DFT results

Se2S [P21], at 2 GPa | DD-r²SCANH | calculated lowest direct band-gap energy E_dir: 1.991 eV
ordered Ca2Sn0.75Ge0.25P2 [P1] | HSE06 | calculated lowest direct band-gap energy E_dir: 1.360 eV
NaLuTe2 [P63/mmc] | LDA | calculated lowest direct band-gap energy E_dir: 1.703 eV
LiAgCrO4 [I-4], +3.6% uniaxial strain along [001] | LDA | calculated lowest direct band-gap energy E_dir: 1.787 eV
C17H22B10 [P-1], at 1.5 GPa | HSE06+D3(BJ) | calculated lowest direct band-gap energy E_dir: 2.639 eV
KAgO2 [Cmcm] | HSE06 | calculated lowest direct band-gap energy E_dir: 3.152 eV | relative total energy (Pmmm phase taken as zero): -27.30 meV/atom
ordered Mg0.4Zn0.6S0.4Te0.6 [R3m], -3% uniaxial strain along [1-100] | TASK | calculated lowest direct band-gap energy E_dir: 1.864 eV
Sr2BaAsPO8 [R3m] | mBEEF | calculated lowest direct band-gap energy E_dir: 5.316 eV
ordered Sr0.5Ca0.5Te2 [P4/nbm], +0.8% uniaxial strain along [110] | LDA (remark: doubtful: the gap is so narrow that the bands may be crossed or inverted) | calculated lowest direct band-gap energy E_dir: 1.047 eV
ordered HgIn0.5Al0.5Cl2 [Cm] | AM05 (remark: doubtful: it relaxed to a cell whose proportions differ from the given one's by over 8%) | calculated lowest direct band-gap energy E_dir: 1.551 eV
θ-aluminum(III) oxide | M06 | calculated lowest direct band-gap energy E_dir: 7.885 eV; vs measured: Al2O3 (α, R-3c): band gap = 8.7 eV (single crystal)
ordered MgS0.25Se0.75 [Pmm2] | LDA (VWN) | calculated lowest direct band-gap energy E_dir: 2.427 eV